Simulation summary

| compound | symmetry | system | theory | remark | result |
|---|---|---|---|---|---|
| Au1 Ta3 V8 | P3m1, #156 | - | WC | - | mean density of states in a window of roughly ±0.4 eV centred on E_F 1.035 states/eV per atom |
| copper germanium telluride | P1, #1 | neutral Te-on-Ge antisite defect (site 1 of 4), supercell size: 24 atoms | PBEsol | - | mean density of states in a window of roughly ±0.4 eV centred on E_F 0.309 states/eV per atom |
| Ag1 Pd4 Sr1 | F-43m, #216 | Cd on the Ag site, dopant: Cd, 12.5% | PBEsol | - | mean density of states in a window of roughly ±0.4 eV centred on E_F 0.614 states/eV per atom |
| In4Ag7AuBi2Sb2 | Cm | - | PBEsol | - | mean density of states in a window of roughly ±0.4 eV centred on E_F 0.362 states/eV per atom |
| Ti4GaSn | P-6m2 | Ge substituting for Ga, 1 in 6 | r²SCAN+SOC | - | mean density of states in a window of roughly ±0.4 eV centred on E_F 0.848 states/eV per atom |
| Pd6 Pt2 Rh1 | Immm, #71 | - | v2-sregTM | - | mean density of states in a window of roughly ±0.4 eV centred on E_F 1.703 states/eV per atom |
| ScZrRuGa | P4mm | Cd substituting for Sc, 1 in 8 | vdW-DF-cx | - | mean density of states in a window of roughly ±0.4 eV centred on E_F 0.421 states/eV per atom |
| In3 Sn1 | P4/mmm, #123 | Ga on the Sn site, 1 in every 8 substituted | HSE06 | doubtful | mean density of states in a window of roughly ±0.4 eV centred on E_F 0.418 states/eV per atom |
| Ag1 Mn2 Pd9 | P4/mmm, #123 | neutral Mn-on-Ag antisite defect, supercell size: 48 atoms | BEEF-vdW | - | mean density of states in a window of roughly ±0.4 eV centred on E_F 0.880 states/eV per atom; degree of spin polarisation around E_F -9.47 %; total spin magnetic moment of the cell 45.05 Bohr magnetons; highest spin moment of any atom 4.046 Bohr magnetons |
| Ge2 Hf1 Mo1 Zr1 | Cmmm, #65 | - | PBEsol | - | mean density of states in a window of roughly ±0.4 eV centred on E_F 0.365 states/eV per atom; energy relative to the composition-weighted average of Hf2MoGe2 and Zr2MoGe2 in their P4/mbm forms -0.625 meV per atom |
| Ge2 Sc7 Te2 | Imm2, #44 | - | PBEsol | - | mean density of states in a window of roughly ±0.4 eV centred on E_F 1.021 states/eV per atom |
| Mo1 O6 V2 | P4_2/mnm, #136 | - | HSEsol | - | mean density of states in a window of roughly ±0.4 eV centred on E_F 0.438 states/eV per atom |
| Hf4 N8 Zr3 | C2/m, #12 | neutral vacancy on the Zr sublattice (site 1 of 2), supercell size: 30 atoms | r2SCAN | - | mean density of states in a window of roughly ±0.4 eV centred on E_F 0.159 states/eV per atom |
| TiNi | P4/nmm | - | TM | - | mean density of states in a window of roughly ±0.4 eV centred on E_F 1.176 states/eV per atom |
| Li2 N5 Ta3 | C2/m, #12 | Nb on the Ta site (site 2 of 3), dopant: Nb, 5.56% | r2SCAN | - | mean density of states in a window of roughly ±0.4 eV centred on E_F 0.132 states/eV per atom |
| Ga1 Mg6 Sn1 | P4/mmm, #123 | neutral Ga-on-Mg antisite defect (next to 4 Ga and 8 Mg), supercell size: 32 atoms | r2SCAN | - | mean density of states in a window of roughly ±0.4 eV centred on E_F 0.348 states/eV per atom |